Computed values

aqueous [WO(C2H2O3)(OH)2(H2O)], octahedral, singlet, ligand bound by 1 alcohol O and 1 carboxyl O; ligand, in any protonation state: glycolate
functional: B3LYP-D4/C-PCM with 12 explicit outer waters
no. of H-bonds accepted from outer H₂O: 6

[MoO₂(C₂H₄NO₂)(OH)(H₂O)] dissolved in water, octahedral, singlet, ligand bound by 1 amine N and 1 carboxyl O; ligand, in any protonation state: glycinate
functional: B3LYP-D4/C-PCM with 12 explicit outer waters
no. of H-bonds accepted from outer H₂O: 6